cristobalite-like BPO4, neutral V_P defect, 30-atom cell, chemical potentials of the pure elements; r2SCAN meta-GGA (remark: doubtful: it includes the strain energy of another functional's geometry); formation energy 16.70 eV
xenotime YPO4 (space group I41/amd), (110) surface, 4.9 Å film; r²SCAN+rVV10; electron affinity χ 2.60 eV
Hf2N2ClBr (space group R3m, #160), neutral V_Br defect, 24-atom cell, chemical potentials of the pure elements; SevenNet-0+D3(BJ) (machine-learned potential); formation energy 3.02 eV
6H-CdI2 (space group P-3m1, #164), atomically thin sheet, 2L; revPBE+D3(BJ); ionization energy 6.26 eV